HgCd$_{2}$Te$_{3}$ in C2, substitutional vanadium impurity at the Cd site, 12.5% V-doped
functional: PBEsol+DMFT
largest lasting moment of a d shell in the paramagnet: 3.118 μB
largest instantaneous moment of a d shell: 3.283 μB